At the B2GP-PLYP-D3(BJ)//ωB97X-D3(BJ) level, the ionizing collision of an electron with a free ZnCl(NSi2H6) molecule producing Zn(NSi2H6) + Cl⁺ + 2e (remark: not checked against measurements) shows an E_th (thermochemical, 0 K) of 17.34 eV.
According to ωB97M-V//ωB97X-D3(BJ), the reaction SiCl3(OSiH3)(g) + e⁻ → SiCl2(OSiH3)⁻(g) + Cl(g) (remark: not checked against measurements) has an E_th (thermochemical, 0 K) of 2.09 eV.
According to r2SCAN-D4//ωB97X-D3(BJ), the gas-phase electron–SiHCl2 collision process yielding the SiHCl⁺ fragment ion, a neutral Cl atom and 2 free electrons (remark: not checked against measurements) has an E_th (thermochemical, 0 K) of 12.58 eV.
At the B2GP-PLYP-D3(BJ)//ωB97X-D3(BJ) level, the gas-phase ion-pair formation e⁻ + AsMe2(NHMe) → AsMe2⁻ + NHMe⁺ (rearranged) + e⁻ (remark: not checked against measurements) shows an E_th (thermochemical, 0 K) of 8.00 eV.
At the PBE0-D3(BJ)//ωB97X-D3(BJ) level, the gas-phase ion-pair formation e⁻ + ScCl3(NHMe2) → ScCl3⁻ + HNMe2⁺ + e⁻ (remark: not checked against measurements) shows an E_th (thermochemical, 0 K) of 7.97 eV.
According to CCSD(T)//ωB97X-D3(BJ), the gas-phase dissociative ionization e⁻ + BEt2Cl → BEt2⁺ + Cl + 2 e⁻ (remark: not checked against measurements) has an E_th (thermochemical, 0 K) of 11.28 eV.
At the r2SCAN-D4//ωB97X-D3(BJ) level, the gas-phase dissociative ionization e⁻ + Si(nBu)Cl3 → Si(nBu)Cl2 + Cl⁺ + 2 e⁻ (remark: not checked against measurements) shows an E_th (thermochemical, 0 K) of 17.71 eV.
At the PBE0-D3(BJ)//ωB97X-D3(BJ) level, the gas-phase dissociative ionization e⁻ + TiCp2Cl2 → TiCpCl2 + Cp⁺ + 2 e⁻ (remark: not checked against measurements) shows an E_th (thermochemical, 0 K) of 10.48 eV.
According to B2GP-PLYP-D3(BJ)//ωB97X-D3(BJ), the reaction OsH4(g) + e⁻ → OsH3⁻(g) + H(g) (remark: not checked against measurements; a ground state's spin is unsure) has an E_th (thermochemical, 0 K) of 1.79 eV.
According to r2SCAN-D4//ωB97X-D3(BJ), F⁻ production by DEA to gas-phase WOF with WO as the neutral fragment (remark: not checked against measurements; a ground state's spin is unsure) has an E_th (thermochemical, 0 K) of 3.04 eV.
At the ωB97M-V//ωB97X-D3(BJ) level, the gas-phase ion-pair formation e⁻ + ZnPh2 → ZnPh⁺ + Ph⁻ + e⁻ (remark: not checked against measurements) shows an E_th (thermochemical, 0 K) of 9.56 eV.
According to PBE0-D3(BJ)//ωB97X-D3(BJ), the gas-phase ion-pair formation e⁻ + Hf(NMe2)3(OiPr) → Hf(NMe2)2(OiPr)⁺ + NMe2⁻ + e⁻ (remark: not checked against measurements) has an E_th (thermochemical, 0 K) of 8.90 eV.
According to B2GP-PLYP-D3(BJ)//ωB97X-D3(BJ), the gas-phase dissociative ionization e⁻ + ZrCpF2 → ZrCpF⁺ + F + 2 e⁻ (remark: not checked against measurements) has an E_th (thermochemical, 0 K) of 12.77 eV.
According to B2GP-PLYP-D3(BJ)//ωB97X-D3(BJ), the gas-phase dissociative electron attachment e⁻ + SiCl3(dmp) → SiCl3⁻ + dmp (dmp: 3-dimethylaminopropyl) (remark: not checked against measurements) has an E_th (thermochemical, 0 K) of 1.06 eV.
According to PBE0-D3(BJ)//ωB97X-D3(BJ), the ionizing collision of an electron with a free MgBr2 molecule producing MgBr + Br⁺ + 2e (remark: not checked against measurements) has an E_th (thermochemical, 0 K) of 15.75 eV.
At the PBE0-D3(BJ)//ωB97X-D3(BJ) level, the ionizing collision of an electron with a free GaF(NH2) molecule producing Ga(NH2) + F⁺ + 2e (remark: not checked against measurements) shows an E_th (thermochemical, 0 K) of 20.90 eV.
According to PBE0-D3(BJ)//ωB97X-D3(BJ), the gas-phase dissociative electron attachment e⁻ + AlHMeCl → AlHMe + Cl⁻ (remark: not checked against measurements) has an E_th (thermochemical, 0 K) of 1.56 eV.
At the ωB97M-V//ωB97X-D3(BJ) level, the gas-phase ion-pair formation e⁻ + YHEt2 → YHEt⁺ (rearranged) + C2H5⁻ + e⁻ (remark: not checked against measurements) shows an E_th (thermochemical, 0 K) of 8.60 eV.
According to CCSD(T)//ωB97X-D3(BJ), the gas-phase dissociative ionization e⁻ + AcOMe → OAc⁺ (rearranged) + CH3 + 2 e⁻ (parent molecule: methyl acetate) has an E_th (thermochemical, 0 K) of 11.38 eV.
According to r2SCAN-D4//ωB97X-D3(BJ), the gas-phase EI fragmentation pathway SiH2(C2H4) + e⁻ → [SiH2]⁺ + C2H4 + 2e⁻ (remark: not checked against measurements) has an E_th (thermochemical, 0 K) of 11.07 eV.
At the ωB97M-V//ωB97X-D3(BJ) level, the gas-phase ion-pair formation e⁻ + TaCl4(NHtBu) → TaCl4⁻ + NHtBu⁺ (rearranged) + e⁻ (remark: not checked against measurements; a ground state's spin is unsure) shows an E_th (thermochemical, 0 K) of 6.37 eV.
According to CCSD(T)//ωB97X-D3(BJ), electron-attachment-induced dissociation of gaseous AsI into As⁻ and a neutral iodine atom (remark: not checked against measurements) has an E_th (thermochemical, 0 K) of 1.20 eV.
According to B2GP-PLYP-D3(BJ)//ωB97X-D3(BJ), the reaction Nb(NH2)5(g) + e⁻ → Nb(NH2)4(g) + NH2⁺(g) + 2e⁻ (remark: not checked against measurements) has an E_th (thermochemical, 0 K) of 13.92 eV.
According to PBE0-D3(BJ)//ωB97X-D3(BJ), the gas-phase dissociative ionization e⁻ + SiH2(SMe2) → SiH2 + Me2S⁺ + 2 e⁻ (remark: not checked against measurements) has an E_th (thermochemical, 0 K) of 9.75 eV.